Compound  Space group  Case  Theory  Remark  Result
isolated Ag adatom at a close-packed step edge of Mo(110)  -  -  RPBE  the same calculation in r2SCAN+rVV10 missed its lab check on barriers  hop barrier on the terrace at the top of the step 0.126 eV; hop barrier for an adatom attached at the step's foot, moving along the step 0.170 eV; interlayer hopping barrier Ea, upper step edge → lower terrace 0.312 eV; Ehrlich–Schwoebel barrier for hopping (step-descent saddle energy minus terrace saddle energy) 0.236 eV
a-InGaZnO4 (low density, 5.24 g/cc)  -  O atom (neighbours Zn at 1.90 Å (which has 4 O), In at 2.06 Å (5 O), In at 2.11 Å (4 O); 2.69 Å from the defect) at an O vacancy holding one H (charge 0; as H on metal; the missing O was bonded to 1 In, 1 Ga and 1 Zn; nearest metals Ga at 1.7 Å, Zn at 1.9 Å, Zn at 2.9 Å, In at 3.1 Å and In at 3.6 Å)  HSE06 on r²SCAN geometries  not checked against measurements; a learned potential made the glass; it may ionize in a larger cell  A_iso(¹⁷O) -110 MHz; principal value of A(¹⁷O) with the smallest magnitude -100 MHz; ¹⁷O HFC tensor principal value of intermediate magnitude -101 MHz; principal ¹⁷O hyperfine coupling constant of largest magnitude -130 MHz
Si3N4 on the polar faces of Al0.25Ga0.75N  -  Al atom (bonded to 3 N at 1.84 Å; 0.0 Å from the defect's centre; 1.2 Å into the Al0.25Ga0.75N from the interface at the metal face (0001) of Al0.25Ga0.75N) at an Al dangling bond (backed by three N) (charge +1; 1.2 Å into the Al0.25Ga0.75N from the interface at the metal face (0001) of Al0.25Ga0.75N) in a stack  r²SCAN ΔSCF on HSE06 geometries  atoms' shifts narrowly missed their lab check; one small model of the interface; the frozen core made Al's shifts 12% off in test molecules  Al 2p CLS vs. the mean BE in the defect-free Al0.25Ga0.75N interior 1.22 eV
In-Ga-Zn oxide (amorphous, 1:1:2 metal atomic ratio)  -  O atom (neighbours Zn at 1.89 Å (which has 3 O), Zn at 1.95 Å (4 O), In at 2.14 Å (5 O); 3.33 Å from the defect) at an O vacancy (charge +1; the missing O was bonded to 1 In, 1 Ga and 2 Zn; nearest metals Zn at 1.8 Å, Zn at 2.1 Å, In at 2.1 Å, Ga at 2.4 Å and Zn at 3.5 Å)  DFT-r2SCAN  a learned potential made the glass; it may ionize in a larger cell; this form is never the stable one in HSE06  s-orbital spin population in the atom's PAW sphere 0.005 electrons; p component of the local spin magnetization in the PAW sphere 0.049 electrons
a (110) superlattice of rock-salt MgO and CaO  -  1 and 1 cation planes in turn, stress-free, space group P4/mmm, pseudocubic axes a ≤ b, single domain at 0 K and fixed strain  DFT (LDA)  not checked against measurements; r2SCAN+rVV10 misses the rise in permittivity seen in real (Be,Mg)O films  finite-field dielectric constant along the stacking direction between ±1 MV/cm 29.0; induced polarization perpendicular to the layers at E = 1 MV/cm 2.48 μC/cm2; energy storage density at 1 MV/cm perpendicular to the layers 1.24 J/cm³
In-Ga-Zn oxide (amorphous, 4:2:3 metal atomic ratio)  -  O atom (bonded to 1 Ga and 2 Zn; 2.69 Å from the defect) at an O vacancy holding one H (charge +1; as H on metal; the missing O was bonded to 2 In and 1 Zn; nearest metals In at 2.0 Å, Zn at 2.1 Å, In at 2.1 Å, Ga at 3.5 Å and In at 3.5 Å)  DFT-r2SCAN  such values missed their lab check; a learned potential made the glass; the sign means little, as η is near 1  ¹⁷O quadrupole coupling C_Q (eQV_zz/h) -3.33 MHz; quadrupolar asymmetry 0.97
the gas-phase dissociative ionization e⁻ + SiH(NH2)3 → Si(NH2)3⁺ + H + 2 e⁻  -  -  CCSD(T)//ωB97X-D3(BJ)  not checked against measurements  thermochemical threshold Eth(0 K) 9.42 eV
gaseous B(OiPr)3  -  name: triisopropoxyborane  binary-encounter-Bethe (BEB) theory on Hartree-Fock orbitals with an ωB97M-V threshold  not checked against measurements  Maxwellian electron-impact ionization rate coefficient at Te = 2 eV 3.5e-16 m³/s; Maxwellian electron-impact ionization rate coefficient at Te = 3 eV 3.5e-15 m³/s; Maxwellian electron-impact ionization rate coefficient at Te = 5 eV 2.8e-14 m³/s; Maxwellian electron-impact ionization rate coefficient at Te = 10 eV 1.7e-13 m³/s
wurtzite AlN alloyed with Zn and Hf at 25% and 25% of the cation sites, respectively  -  stress-free, one quasi-random Al24Zn12Hf12N48 cell  DFT (LDA)  -  longitudinal acoustic velocity along c (open circuit) 6.36 km s⁻¹
intermetallic IrAl  Pm-3m  -  DFT-r2SCAN  not checked against measurements  ballistic conductance per cross-sectional area of the bulk crystal for [1-10] transport at room temperature 0.306 ×10¹⁵ S/m²
clean (110) facet of W  -  reaction Hf(OiPr)4 → Hf(OiPr)3* + OiPr* (Hf(OiPr)4 = tetraisopropoxohafnium) at a full inhibitor layer of bis(dimethylamino)dimethylsilane (bound by SiMe2(NMe2)2 → SiC4H12N* + C2H6N*; 1.3 per nm²), less one molecule per cell,, 1.48 nm² cell, gas at 10 Pa  transition-state theory on r²SCAN+rVV10  not checked against measurements; with estimated vibrations  Ea(from adsorbed state, 250 °C) in the Arrhenius rate law 0.41 eV; base-10 logarithm of the Arrhenius A factor for reaction from the adsorbed precursor state in s⁻¹ at 250 °C 13.1; log10 of the first-order rate constant for reaction of the adsorbed species, in s⁻¹, at 250 °C 9.1; log10(k_−1/s⁻¹) for the reverse step at 250 °C 11.7; base-10 logarithm of the per-site forward rate in s⁻¹ at 250 °C, assuming no reverse reaction 4.1
amorphous SiO2 surface with an OH density of 4.1 nm⁻²  -  reaction Ru(tmm)(CO)3 → Ru(tmm)(CO)2* + CO (Ru(tmm)(CO)3 = tricarbonyl(trimethylenemethane)ruthenium) at a full inhibitor layer of (dimethylamino)trimethylsilane (bound by SiMe3(NMe2) + H* → SiC3H9* + C2H7N; 2.8 per nm²), less one molecule per cell,, 1.45 nm² cell, gas at 10 Pa  transition-state theory on r²SCAN+rVV10  not checked against measurements; one patch of a glass that a learned potential made; the slab has a lower form; with estimated vibrations  log10 of the net turnover frequency in s⁻¹ at 150 °C, neglecting competing reactions -17.3; log10 of the net turnover frequency in s⁻¹ at 250 °C, neglecting competing reactions -14.3; log10 of the net turnover frequency in s⁻¹ at 350 °C, neglecting competing reactions -12.3